Calculations on a sheet of Hf3ZrS2Se6 (Pm) (1 layer) with HSE06+D3 yield an ionization energy of 6.25 eV.